Simulation summary

We ran DD-r2SCANH on Mg2SnO4 [Pbam] and found that its calculated electronic band gap is 6.4 eV.
We ran HSE06 on a (001)-oriented surface of cubic LuB12 (lutetium dodecaboride) [Fm-3m] (film thickness 3.7 Å) and found that its calculated electronic band gap is 0.0 eV. In the lab, bulk LuB12 (Fm-3m) shows a band gap of 0 eV (a metal, no gap).
When a (101)-oriented surface of tetragonal yttrium orthoniobate (film thickness 14.0 Å) is calculated with HSE06 (remark: doubtful: the cells may differ in a second way, such as a distortion that only some of them made, so their differences needn't come from the stated change), the calculated electronic band gap is 5.4 eV. Experiment gives bulk YNbO4 (C2/c) an optical gap of 4.4 eV (luminescence excitation spectrum).
We ran PBEsol on monoclinic Bi4Ni3PtTi3 [Cm] and found that its calculated electronic band gap is 0.3 eV.
When monoclinic Bi2S3Sb6Te9 [Pm] is calculated with CAM-B3LYP, the calculated electronic band gap is 3.1 eV.
We ran HSE12s+SOC on a (100) film of TiGeO4 (about 9 Å thick (on the ordered crystal's own axes), with Hf for the outermost Ti) and found that its calculated electronic band gap is 4.4 eV.
When a (110)-oriented surface of tetragonal Ni4Si [I4/m] (film thickness 15.3 Å) is calculated with HSE06, the calculated electronic band gap is 0.0 eV.
We ran HISS on NbSn2S6 [C2/m] and found that its calculated electronic band gap is 0.0 eV.